Calculated properties

Calculations on a metal with a share of the trapped electrons at an O vacancy (charge 0) in amorphous In-Ga-Zn oxide (In:Ga:Zn = 4:2:3) with HSE06 ΔSCF on r2SCAN geometries (remark: not checked against measurements; a learned potential made the glass; some sites may ionize in a larger cell; some sites include a lasting rearrangement of the glass) yield an avg. ΔBE(In 3d) (7 sites bonded to 5 O, vs. mean In BE of the defect-free film) of -0.45 eV.